{"compound": "tetragonal Zr₄MnRh₃", "space_group": "P4/mmm, No. 123", "method": "GGA-PBEsol", "formation energy [eV per atom]": -0.6}
{"compound": "tetragonal Cs₂SnCl₂I₂", "space_group": "I4/mmm, No. 139", "method": "GGA-PBEsol", "formation energy [eV per atom]": -1.5}